Calculated properties

In3P2As (space group P3m1)
functional: PET-OMAD-S (machine-learned potential)
directionally averaged lattice thermal conductivity κL at 300 K: 26.53 W/(m K)
phonon thermal conductivity perpendicular to the c-axis at 300 K: 27.18 W/(m K)
lattice contribution to the c-axis thermal conductivity at 300 K: 25.23 W/(m K)
κl,avg (300 K, no isotope scattering): 26.61 W/(m K)

Mn2InB2 (space group Cmmm)
functional: HSE06
ΔEf: 0.51 eV/atom

ordered In0.6Al0.4P0.2Sb0.8 (space group R3m), +1% isotropic strain within the (0001) plane
functional: r²SCAN
V/N: 31.3 Å3/atom

TiAs2O6Cl2 (space group P-3)
functional: HSE06+D3
volumetric mass density: 2.753 g cm⁻³
average nearest-neighbour interatomic distance: 1.774 Å
a: 5.138 Å
lattice parameter c: 9.618 Å
avg. NN distance (Cl): 2.104 Å

ordered Sn1.25Si0.75Pb (space group P3m1), lattice fixed to that of Sn5Ge4Si3
functional: r²SCAN
frequency of the lowest Γ-point optical mode (negative values denote imaginary frequencies): -30.61 cm^-1

spinel CdAl2O4 (space group Fd-3m)
functional: DSH
calculated bandgap: 5.98 eV

PdNi4AlP (space group P4/mmm)
functional: SevenNet-0 (machine-learned potential)
remark: without LO-TO splitting
top zone-centre optical mode: 326 cm^-1

AgTaCl6 (space group R-3), P = 0.5 GPa
functional: PET-OMAD-S (machine-learned potential)
V/N: 23.6 Å3/atom